Calculated properties

At the r²SCAN+rVV10 level, the YSi (001) [Cmcm]/Cu2ZnGeS4 (001) [I-42m] interface shows a minimum interfacial distance of 2.33 Å and an interface dipole (ID) of -1.25 eV.
At the r²SCAN+rVV10 level, the ZrNi3 (10-10) [P6_3/mmc]/MgGeO3 (110) [C2/c] interface shows a minimum interfacial distance of 2.05 Å and an interface dipole (ID) of -0.0522 eV.